tetragonal ZrGe2O6 in P4_2/mnm | r2SCAN+rVV10 | volume: 10 Å^3/atom